Computed values

- Cu2ZnIn2S5 (Cm): r2SCAN meta-GGA bulk modulus K 74 GPa
- YAlGeO₅ (Pbam): r2SCAN meta-GGA bulk modulus K 198 GPa
- FeCo5Ga2 (I4/mmm): r2SCAN+rVV10 bulk modulus K 186 GPa
- TaPt₄ (I4/m): r2SCAN+rVV10 bulk modulus K 288 GPa
- MoZnAl₂ (I4/mmm): r2SCAN meta-GGA bulk modulus K 154 GPa
- Ti₄AlC₂ (Cmcm): r2SCAN meta-GGA bulk modulus K 169 GPa
- Gd₄Co₃Ga₁₆ (P4/mmm): r2SCAN meta-GGA bulk modulus K 95 GPa
- Ti₅SiSb₂ (I4/mcm): DFT (PBEsol) bulk modulus K 135 GPa
- YAg₄Al₂ (I4/mmm): r2SCAN meta-GGA bulk modulus K 102 GPa
- LiSi2As3 (Cc): r2SCAN+rVV10 bulk modulus K 61 GPa
- BaZn2O3 (Cmc21): r2SCAN meta-GGA bulk modulus K 102 GPa
- ErNiO3 (Pnma): r2SCAN meta-GGA bulk modulus K 208 GPa
- Sc2FeSi2 (C2/m): DFT (PBEsol) bulk modulus K 129 GPa
- NaNi₂Al₉ (P6/mmm): r2SCAN meta-GGA bulk modulus K 83 GPa
- CaHf15O31 (P1): r2SCAN meta-GGA bulk modulus K 203 GPa
- Ba2GdCu2CoO7 (Pmmm): r2SCAN+U bulk modulus K 121 GPa